Formula & System & Theory & Remark & A_iso(⁶⁹Ga) [MHz] & ⁶⁹Ga principal hyperfine coupling (smallest in magnitude) [MHz] & ⁶⁹Ga hyperfine coupling A_yy (intermediate-magnitude principal value) [MHz] & ⁶⁹Ga hyperfine tensor eigenvalue of greatest magnitude [MHz] \\
\hline
amorphous gallium zinc oxide with an atomic Ga:Zn ratio of 5:1 & Ga atom (neighbours O at 1.86, 1.90, 1.99, 2.11, 2.22 and 2.22 Å; nearest metal Ga at 2.89 Å; 5.14 Å from the defect) at an O vacancy holding one H (charge 0; as H on metal; the missing O was bonded to 3 Ga; nearest metals Ga at 2.0 Å, Ga at 2.0 Å, Ga at 2.1 Å, Ga at 3.2 Å and Ga at 3.4 Å) & HSE06 on r2SCAN geometries & not checked against measurements; a learned potential made the glass; it may ionize in a larger cell; this method's Ga and In couplings were 30 to 70% too small in two measured radicals; the isotropic part lacks core polarization; this form is never the stable one in HSE06 & 180 & 176 & 176 & 187 \\